Simulation summary

At the DFT (r2SCAN) level, a (11-20) slab of CoFe$_2$Mn$_2$ (space group R3m) (3.6 Å film) (remark: doubtful) shows an E$_{vac}$ − E$_F$ of 3.70 eV.
According to DFT (r2SCAN), the (100) surface of NpAs2 (space group P4/nmm) (9.8 Å film) has an E$_{vac}$ − E$_F$ of 4.07 eV.